formula, case, functional, V/N_cation at the transition state [Å^3], c/a ratio at the transition state, calculated E_gap (at the transition state) [eV]
"wz-AlN with In on 25% of all cation sites, ordered into alternate cation layers along c", "zero stress, Al36In12N48 supercell, homogeneous polarization switching via the layered hexagonal phase", r2SCAN+rVV10, 22.15, 1.296, 2.35